DFT-r2SCAN run on Y-Mg-Zn compound YMgZn in Pnma, orthorhombic finished: reflectance trough wavelength = 620 nm, reflectance R(λ_dip) = 48 %
DFT-r2SCAN run on Ag-Ga-Al compound Ag3GaAl2 in P21/m, monoclinic finished: reflectance trough wavelength = 660 nm, reflectance R(λ_dip) = 70 %
DFT-r2SCAN run on Sc-Ta-Ru compound ScTaRu in Cmcm, orthorhombic finished: reflectance trough wavelength = 400 nm, reflectance R(λ_dip) = 47 %
DFT-r2SCAN run on Y-Pd-Cu compound Y2PdCu3 in Pmm2, orthorhombic finished: reflectance trough wavelength = 520 nm, reflectance R(λ_dip) = 46 %
DFT-r2SCAN run on Mg-Rh-Au compound Mg4RhAu in C2/m, monoclinic finished: reflectance trough wavelength = 610 nm, reflectance R(λ_dip) = 56 %
DFT-r2SCAN run on BaCuAl6 in P4/mmm finished: reflectance trough wavelength = 740 nm, reflectance R(λ_dip) = 50 %
DFT-r2SCAN run on calcium rhodium tin silicide CaRh3SnSi in P-6m2, hexagonal finished: reflectance trough wavelength = 690 nm, reflectance R(λ_dip) = 63 %
DFT-r2SCAN run on V-W-Mo compound V3WMo8 in Immm, orthorhombic finished: reflectance trough wavelength = 400 nm, reflectance R(λ_dip) = 53 %
DFT-r2SCAN run on Hf6Ru5Ir in Immm finished: reflectance trough wavelength = 450 nm, reflectance R(λ_dip) = 44 %
DFT-r2SCAN run on Sc-V-Co compound Sc2VCo3 in R-3m, rhombohedral finished: reflectance trough wavelength = 610 nm, reflectance R(λ_dip) = 55 %
r2SCAN+rVV10 run on SnTeSe in Pnma, orthorhombic finished: reflectance trough wavelength = 510 nm, reflectance R(λ_dip) = 41 %
DFT-r2SCAN run on Hf-Pd-Pt compound Hf2Pd3Pt in P4mm, tetragonal finished: reflectance trough wavelength = 490 nm, reflectance R(λ_dip) = 36 %
r2SCAN+rVV10 run on barium copper magnesium telluride BaCuMgTe3 in Cmcm, orthorhombic finished: reflectance trough wavelength = 690 nm, reflectance R(λ_dip) = 10 %
DFT-r2SCAN run on Mg-Zn-Al compound MgZnAl in P-62m, hexagonal finished: reflectance trough wavelength = 570 nm, reflectance R(λ_dip) = 67 %
DFT-r2SCAN run on Ba2SrZn9 in R-3m finished: reflectance trough wavelength = 630 nm, reflectance R(λ_dip) = 56 %
DFT-r2SCAN run on Y-Pt-Ga-Sn compound Y2Pt4GaSn3 in P-4m2, tetragonal finished: reflectance trough wavelength = 440 nm, reflectance R(λ_dip) = 39 %